Simulation summary

PBE gives a nanosheet of GeSb2SeTe3 (remark: doubtful) an electron affinity of 4.02 eV.